r2SCAN+rVV10 predicts that a neutral Se-site vacancy (V_Se) in tetragonal ordered MgTe0.2Se0.8 (space group I-4m2, #119) has a change of the net moment by a vacancy of 0.00 μB. r2SCAN gives HgHf4N3 (space group P63/mmc) a density of 14.15 g/cm³, an energy above competing phases of 22 meV/atom, a cohesive energy of 6.51 eV/atom and a states at Fermi level of 0.34 per eV per atom.